Simulation summary

compound	space group	case	lab value	theory	remark	result
vaterite CaCO3 (Ama2 model)	-	-	CaCO3 (calcite): refractive index = 1.658 (at 589 nm, one index of a birefringent crystal)	HSE06+BSE	-	lowest direct exciton binding energy 2.986 eV; first bright exciton energy EX 5.715 eV; real part of the complex refractive index at 589 nm with excitonic effects 1.729
LiSc2BiO6	R3, rhombohedral	-	-	DFT-r2SCAN	-	lattice parameter a 5.374 angstrom; lattice constant c 14.53 angstrom; volumetric mass density 5.507 g/cm3; average distance from each atom to its closest neighbor 2.067 angstrom; mean Sc–neighbor distance (6 nearest neighbors) 2.134 angstrom
LaMn2AlGaSi	P4mm	-	-	DFT-r2SCAN	doubtful: it relaxed to a cell whose proportions differ from the given one's by over 8%	electronic DOS in a window of about ±0.2 eV centered on the Fermi energy 0.430 states/eV per atom; electron spin polarization in an energy window around EF 1.04 %; largest on-site spin moment 3.132 μ_B
ordered Cs1.5K0.5AuP	Pm, monoclinic	-	-	DFT-r2SCAN	doubtful	static dielectric constant κ 14.4
ordered LiInTe0.5Se1.5	C2, monoclinic	-	-	DFT-r2SCAN	-	average electron effective mass 0.24 m_e
ordered MgSn0.5Si0.5N2	I-42m, tetragonal	-1.5% uniaxial strain along [100]	-	PET-OMat-S+D3(BJ) (machine-learned potential)	-	cell volume per atom 12.1 Å³ per atom
Cd2GeS4	I-42m, tetragonal	-	-	MACE-MPA-0 (machine-learned potential)	-	lowest optical-branch frequency at the BZ center (negative for an imaginary mode) 51.38 1/cm
Ga4Al2N4SbP	Cm, monoclinic	-	-	SOGGA	-	electronic DOS in a window of about ±0.4 eV centered on the Fermi energy 0.168 states/eV per atom